A Ta–Sn defect pair (TaHf–SnHf) in monoclinic HfO2 (P2_1/c, No. 14) (net spin 0 μB at charge -1 and 1 μB at charge -2, in a metastable form at charge -1) was studied in HISS (remark: the host also self-traps holes; such values missed their lab check), where its vertical emission energy if radiative (hole capture at charge -2) equals 4.49 eV and its vertical photoionization energy (hole release from charge -1) equals 6.43 eV.
Within r2SCAN meta-GGA, Sb on Hf's site in HfZrO4 (Pc) (net spin 0 μB at charge +1 and 1 μB at charge 0) (remark: one charge is never the lowest (negative U); such energies were too low in their lab check) is found to have a vertical emission energy if radiative (electron capture at charge +1) of 0.39 eV and a vertical photoionization energy (electron release from charge 0) of 3.02 eV.